Calculated properties

When a neutral vacancy on the Sb sublattice (V_Sb) in KPd5Sb3 (Cmcm) (Sb-rich regime) is calculated with DFT-r2SCAN, the E_form is 2.27 eV.
When a neutral vacancy on the Mn sublattice (V_Mn) in MnGa4 (Im-3m) (Mn-rich regime) is calculated with DFT-r2SCAN, the E_form is 2.60 eV.
We ran DFT-r2SCAN on a neutral Ti vacancy in ThTi2O6 (C2/c) (Ti-rich) and found that its E_form is 13.45 eV.
When a neutral vacancy on the Se sublattice (V_Se) in CuPdAsSe2 (Cmc21) (Se-rich regime) is calculated with DFT-r2SCAN, the E_form is 1.55 eV.